DFT results

Formula	Space group	System	Method	Remark	ΔE relative to the Fmm2 ordered structure (57% unlike pairs) [meV/atom]
Ir3Rh3Pt2Al8	No. 42	ordering with Fmm2 symmetry, 71% of pairs unlike	PET-MAD-S 1.6 (machine-learned potential)	doubtful: it relaxed to a cell whose proportions differ from the given one's by over 8%	-1.207